Calculated properties

Calculations on Ru(hfac)(CO) adsorbed on Ru(0001) (hfac: hexafluoroacetylacetonate) with rev-vdW-DF2 yield a shortest bond between an Ru atom of the adsorbate and an Ru atom of the surface of 2.36 angstrom, a shortest C–Ru bond length between adsorbate and surface of 2.00 angstrom, a shortest O–Ru bond length between adsorbate and surface of 2.16 angstrom, a Ru–C bond distance in the adsorbate of 2.06 angstrom, a longest C-O bond length in the adsorbate of 1.39 angstrom and a Ru–O bond distance in the adsorbate of 1.97 angstrom.